Simulation summary

With DFT (r2SCAN), we obtain for orthorhombic LaPtZn2Al (space group Imm2) a minimum platinum–aluminum bond distance d_min of 2.51 Å, a nearest-neighbour Zn–Zn distance of 2.55 Å and a minimum lanthanum–zinc bond distance d_min of 3.23 Å.

Calculations on Sr2Sb2Se5 (space group Ima2) with r2SCAN+rVV10 yield a minimum antimony–selenium bond distance d_min of 2.55 Å and a minimum strontium–selenium bond distance d_min of 3.04 Å.

Calculations on La8Rh3Ir2 (space group C2/m) with DFT (r2SCAN) yield a minimum lanthanum–rhodium bond distance d_min of 2.83 Å and a minimum lanthanum–iridium bond distance d_min of 2.86 Å.

Calculations on tetragonal LaCuIn5 (space group P4/mmm) with DFT (r2SCAN) yield a minimum copper–indium bond distance d_min of 2.80 Å, a nearest-neighbour In–In distance of 2.94 Å and a minimum lanthanum–indium bond distance d_min of 3.32 Å.